Computed values

Crystal & Space group & System & Functional & Remark & Result & experimental value \\
\hline
CH2C* + O* → CHC* + OH* on Mo(111) & - & - & rev-vdW-DF2 & this method missed its lab check & activation barrier with respect to the separately adsorbed reactants 0.92 eV & - \\
(101) surface of α-cristobalite SiO2 with 4.9 single Si-OH groups per nm² & - & MoO2Cl2 adsorbed on a full inhibitor layer of (dimethylamino)trimethylsilane (bound by SiMe3(NMe2) + H* → SiC3H9* + C2H7N; 2.5 per nm²), less one molecule per cell,, surface cell area 1.63 nm² & transition-state theory on ωB97M-V//r²SCAN+rVV10 & not checked against measurements; with estimated vibrations & Arrhenius activation energy for molecular desorption (400 °C) 0.73 eV; decadic logarithm of the molecular desorption rate constant in s⁻¹ at 250 °C 11.1; decadic logarithm of the molecular desorption rate constant in s⁻¹ at 400 °C 12.7 & - \\
amorphous Al2O3 with 7.2 OH/nm² & - & reaction MoCl5 → MoCl4* + Cl* at a full inhibitor layer of CF3C2H4SH (bound by CF3C2H4SH + OH* → C3H4SF3* + H2O; 2.7 per nm²), less one molecule per cell,, 1.11 nm² supercell, gas pressure 10 Pa & transition-state theory on optB88-vdW//r²SCAN+rVV10 & not checked against measurements; a product has no bond to the surface, and might desorb; from a constrained structure, not a true saddle; one patch of a glass that a learned potential made; other bonds change too; the product can fall back, so it assumes a further step that takes 1 s; the slab has a lower form; with estimated vibrations & log10 of the net rate per site in s⁻¹ at 250 °C, ignoring competing reactions -1.2; log10 of the net rate per site in s⁻¹ at 400 °C, ignoring competing reactions 1.1; log10 of the net rate per site in s⁻¹ at 550 °C, ignoring competing reactions -0.4 & - \\
gaseous IrCp(py) & - & name: (cyclopentadienyl)(pyridine)iridium & ωB97M-V//ωB97X-D3(BJ) & - & contribution of carbon 2p atomic orbitals to the molecular orbital that loses an electron on vertical ionization 55 %; contribution of iridium 5d atomic orbitals to the molecular orbital that loses an electron on vertical ionization 26 %; contribution of nitrogen 2p atomic orbitals to the molecular orbital that loses an electron on vertical ionization 12 %; RMS radius of the orbital vacated by vertical ionization 2.1 Å & - \\
Ge(100)-(2×1):H with one H bonded to each Ge of every dimer & - & band of the umbrella of CH3 bonded to Si (3 modes per cell) at the reacting site after the step Ge-H* + SiMe3(NMe2) → Ge-SiMe3* + HNMe2, 1.3 nm² surface cell & r²SCAN+rVV10 & not checked against measurements; this method's intensities are noisy on Si and Ge, and weak ones by twofold or more; the product may have lower forms & out-of-plane IR intensity per cell 8.0 km/mol & - \\
one As atom filling a single Ti vacancy 4.7 Å beneath the Si-terminated (111) facet of TiSi2 (C54) & - & axis convention a < b < c & r²SCAN+rVV10 on rescaled rev-vdW-DF2 geometries & the same calculation in rev-vdW-DF2 missed its lab check on pure metals; the clean surface is partly reconstructed & substitution energy of As for Ti (As referenced to gas-phase AsH3 minus 3/2 H2, Ti to solid Ti) 4.09 eV & - \\
La+Ta co-substituted ZrO2 with the tetragonal P42/nmc structure (cation-site fractions: 3.12% La, 3.12% Ta) & - & zero stress, one Zr30LaTaO64 special quasirandom structure (SQS) & HSE06 on r²SCAN+rVV10 geometries & the same calculation in r2SCAN+rVV10 missed its lab check & relative energy (polar Pca2_1 phase = 0) 28.0 meV per formula unit & - \\
SiGe (F-43m) with C replacing 0.926% of the Ge atoms (2.2×10²⁰ cm⁻³) & - & ordered alloy supercell, periodic charge-neutral doping, pristine r2SCAN lattice constants, SOC not included & TASK on r²SCAN geometries & not checked against measurements & E(lowest split CBM level, doped) − E_CBM(undoped) -0.036 eV; spectral weight of the lowest level of the split conduction band edge 48 %; shift of the second-lowest split CBM level upon doping 0.011 eV; fraction of conduction-band-edge spectral weight in the second lowest of the split levels 49 % & - \\
Si dangling bond (backed by two Ge and one O) with added O near the interface of HfO2/SiO2 on Si0.75Ge0.25(001) strained to Si & - & 0.4 Å into the Si0.75Ge0.25 from interface 4, lower (001) face of Si0.75Ge0.25 against SiO2 & r2SCAN & one site in one model; the site was built around H, so may be tight; a lower structure may be missing; not checked against measurements & energy required to remove the O atom to a free neutral atom at fixed defect charge 0 6.13 eV & - \\
atomic N adsorbed on AlN(0001), with NH2 on three in four of the top Al atoms and NH3 on the rest & - & coverage 1.00 per nm² & HSE06-D3//r²SCAN+rVV10 & not checked against measurements; the slab has an unscreened polarization field; at best metastable, as a reacted form is lower in r2SCAN+rVV10 & E_slab+ads − E_slab − E_ads,free -1.01 eV; E(adsorbate/surface) − E(surface) − ½E(N2) 3.89 eV & - \\
the reaction MoO(HCl)(NH)Cl2* → MoO(NH)Cl2* + HCl* on Mo/N-terminated β-Mo2N(001) & - & - & harmonic transition-state theory on rev-vdW-DF2 & this method missed its lab check on barriers; only an estimate, as no saddle converged & log₁₀ of the forward rate constant kf (s⁻¹) at 200 °C 10.5; log₁₀ of the forward rate constant kf (s⁻¹) at 300 °C 10.9; log₁₀ of the forward rate constant kf (s⁻¹) at 400 °C 11.2 & - \\
gaseous Ir(OMe)2⁻ & - & triplet, anion of: dimethoxoiridium & ωB97X-D3(BJ) & - & zero-point energy correction 2.214 eV & - \\
Co_6 on TiN(111) whose next N layer is fully replaced by F & - & most favorable adsorption geometry found, cluster unreacted with the surface & r²SCAN+rVV10 & this method missed its lab check; a larger cell may hold a lower, longer shape; rests on an intact structure that is metastable against reacting with the surface; an idealized termination; the reference is hcp Co, though this method puts fcc lower & E/atom above the bulk metal 2.33 eV & - \\
Si0.5Ge0.5(100)-(2×1) with one H per dimer atom & - & etch step (*Ge)2(*SiH)GeH + CF3(g) → (*Ge)2(*SiH)Ge• + CHF3(g) (CF3• taking H), 1.22 nm² supercell & HSE06-D3(BJ)//r²SCAN+rVV10 with a CCSD(T) cluster correction & not checked against measurements; one random arrangement of the alloy & energy of adsorption before the reaction step (negative if bound) -0.14 eV; reaction energy ΔE = E(separated products) − E(separated reactants) -1.59 eV; ΔE from separated reactants to adsorbed products, prior to desorption -1.75 eV; desorption energy of the product molecule 0.16 eV & - \\
In-for-Sn substitution in a freestanding 1T-phase SnSe2 monolayer & - & - & rev-vdW-DF2 & a carrier spreads over the cell; not checked against measurements & formation energy of the neutral defect relative to solid In and α-Sn 0.47 eV & - \\
fourth intermediate in the aqueous cleavage of the Si-N bond of Si(NHSiH3)2(NH2)-NH2 (a cluster model of silicon nitride) by water (helped by H3PO4) & - & 3 further explicit waters, etchant at 1 mol/L, associative path; at this point: adduct & B3LYP-D4/C-PCM & - & Si(central)–N(leaving) bond length 1.979 Å & - \\
elementary step MoOBr3* + * → MoBr3* + O* on tetragonal MoSi2(112) with Si termination & - & - & rev-vdW-DF2 & this method puts whole depositions too far uphill & energy change of the surface reaction, each species adsorbed on its own -0.79 eV & - \\
CuCl2(001) & - & reaction Cu* + 2 Cl* + pyridine(g) → Cu vacancy + CuCl2(py)(g) (py = pyridine) at a top Cu atom (originally bonded to 4 Cl), 1.67 nm² cell & rev-vdW-DF2//r²SCAN+rVV10 & not checked against measurements; a lower magnetic state may exist; its electronic state is in doubt & total reaction energy per atom removed 1.57 eV & - \\
wurtzite AlN with B on 4.17% of the cation sites and Y on 4.17% of the cation sites & - & stress-free, one quasi-random Al44B2Y2N48 cell, single domain & r²SCAN+rVV10 & not checked against measurements & piezoelectric constant e33 1.54 C/m²; piezoelectric constant e31 -0.59 C/m²; piezoelectric constant e15 -0.32 C/m²; piezoelectric modulus e31,f of a laterally clamped film -1.07 C/m² & - \\
Si-terminated fluorite CoSi2(111) / about 5 Å of melt-quenched TaN / Si-terminated fluorite CoSi2(111) junction & - & minimum energy among 3 small samples, stack listed from the bottom, parallel close-packed rows, electrodes aligned with each other & r2SCAN & this method missed its lab check; a learned potential made the glass; the film has reacted with the leads & minimum rigid work of separation over all cuts 3.37 J/m²; relaxed work of separation at the weakest rigid cut 2.41 J/m²; rigid work of separation (between the lower CoSi2 and the TaN) 3.37 J/m²; rigid work of separation (between the TaN and the upper CoSi2) 4.10 J/m² & - \\
elementary step HCHO* + * → CH2* + O* on Mo5Si3(110) with Si termination & - & - & rev-vdW-DF2 & not checked against measurements & energy change of the surface reaction, each species adsorbed on its own -0.98 eV & - \\
amorphous TiO2 with 4.1 OH/nm² & - & reaction O-H* + Ru(EtCp)2 → O-Ru(EtCp)* + EtCpH (Ru(EtCp)2 = bis(ethylcyclopentadienyl)ruthenium) at a full inhibitor layer of butanethiol (bound by BuSH + OH* → C4H9S* + H2O; 2.7 per nm²), less one molecule per cell,, surface cell area 1.46 nm² & r²SCAN+rVV10 & one patch of a glass that a learned potential made & Bader charge of the reacting H atom at the transition state 0.52 e; Bader charge of the reacting Ru atom at the transition state 0.78 e; Bader charge of the reacting C atom at the transition state -0.18 e & - \\
Al3Ta & I4/mmm & (103) surface, outer planes as cut: Al/Al/Ta/Al at depths of 0.0/0.6/1.1/1.7 Å, axes: 3.8 × 3.8 × 8.6 Å & r²SCAN+rVV10//rev-vdW-DF2 & not checked against measurements & vacuum work function 4.47 eV & Al3Ta (phase not stated): work function = 3 eV (1500 K, approximate) \\
In-Ga-Zn oxide (amorphous, 2:2:1 metal atomic ratio) & - & Zn atom (bonded to 4 O at 1.93 to 2.08 Å), pristine structure from quench run 7 & r2SCAN & such values missed their lab check; a learned potential made the glass & ⁶⁷Zn quadrupolar coupling constant C_Q 16.2 MHz; EFG asymmetry parameter η 0.22 & - \\
vacancy-compensated Ca-doped Pca2₁ ZrO2, Ca on 3.12% of cation sites and vacancies on 1.56% of O sites & - & epitaxial constraint: polar phase (001), biaxial strain -2%, orientation of lowest energy for this phase, 1 SQS, Zr31CaO63 & HSE06 on r²SCAN+rVV10 geometries & not checked against measurements & energy relative to the polar orthorhombic Pca2_1 film -21.6 meV per formula unit & - \\
c-silicon & - & N at an interstitial site, +1 charge state, 1 × 10²⁰ defects per cm³, excluding phonon scattering by free carriers & PBEsol (partly with r²SCAN force constants) + T-matrix and Boltzmann transport & the same calculation in r2SCAN missed its lab check on dopants that give free carriers; from a small supercell, whose images affect the defect strongly; rough, as an atom is too loosely held to be harmonic & kL (T = 300 K, boundary scattering length 20 nm) 11.6 W m⁻¹ K⁻¹; kL (T = 300 K, boundary scattering length 100 nm) 20.9 W m⁻¹ K⁻¹; kL (T = 300 K, boundary scattering length 1000 nm) 30.4 W m⁻¹ K⁻¹ & - \\
isolated neutral He–Tl atom pair & - & most stable electronic state found, E = 0 for the dissociated atoms & scalar-relativistic Hartree-Fock & not checked against measurements; lacks spin-orbit coupling, which matters here & two-body interaction energy at 2 Å separation 0.890 eV; two-body interaction energy at 2.2 Å separation 0.480 eV; two-body interaction energy at 2.4 Å separation 0.258 eV; two-body interaction energy at 2.6 Å separation 0.137 eV; two-body interaction energy at 2.8 Å separation 0.072 eV & - \\
Ni/Si-terminated NiSi(010) with one Si atom 1.6 Å below the surface replaced by B & - & axis convention b < a < c & BEEF-vdW on rescaled rev-vdW-DF2 geometries & the same calculation in rev-vdW-DF2 missed its lab check on pure metals & substitution energy of B for Si (B referenced to gas-phase BH3 minus 3/2 H2, Si to solid Si) 0.15 eV; segregation energy relative to the equivalent site 5.0 Å below the surface (negative if this site is favored) -0.16 eV & - \\
surface step Rh(C2H5)Cl2* + H* → RhCl2* + C2H6* on the Al/Rh-terminated (110) face of RhAl & - & - & rev-vdW-DF2 & this method missed its lab check & activation barrier with respect to the separately adsorbed reactants 0.83 eV & - \\
amorphous phase of InGaZnO4 (3 K/ps quench) & - & O atom (neighbours Zn at 1.94 Å (which has 4 O), In at 2.07 Å (6 O), In at 2.10 Å (6 O)), defect-free, melt-quenched sample 3, broadened by 1 eV, energy scale aligned to the experimental peak of ZnO & LAK with a full core hole on r²SCAN geometries & not checked against measurements; a learned potential made the glass & oxygen K-edge photoabsorption cross section at peak 1 of 5 0.94 Mb; absolute height of the 2nd of 5 peaks in the oxygen K-edge absorption spectrum 0.83 Mb; σ_peak (O K-edge XAS, peak 3 of 5) 0.64 Mb; O K-edge NEXAFS peak height (absolute cross section, 4th of 5 peaks) 0.35 Mb; O K-edge NEXAFS peak height (absolute cross section, 5th of 5 peaks) 0.38 Mb & - \\
chlorine atom adsorbed on the clean (100) facet of TiC & - & θ = 0.82 nm⁻² & RPBE & the same calculation in r2SCAN+rVV10 missed its lab check & E_slab+ads − E_slab − E_ads,free -2.31 eV; E(adsorbate/surface) − E(surface) − ½E(Cl2) -1.02 eV & - \\
regular bond between two germanium atoms near the Ge(001)/GeO2 interface & - & 1.1 Å into the Ge from interface 1, total charge 0, reaction: Ge-Ge + HF → Ge-F + H-Ge & HSE06 & one path at one site in one model; not checked against measurements & ΔEIS vs. neutral site + HF(g) -0.08 eV; apparent reaction barrier measured from the isolated neutral site and gaseous HF 2.60 eV; EFS relative to neutral site + HF(g) 1.33 eV & - \\